ordered BaGa₁.₅Al₀.₅ [Cm] was studied in r2SCAN, where its electrons per atom (filled shells, Al 3p) equals 2.4 and its band centre from the Fermi level (filled shells, Al 3p) equals -2.65 eV.

Fr₂Zn₂Se₃ [C2/m] was studied in r2SCAN+rVV10, where its mean Bader basin volume (Fr) equals 41.3 Å³, its mean Bader basin volume (Zn) equals 14.7 Å³ and its mean Bader basin volume (Se) equals 35.1 Å³.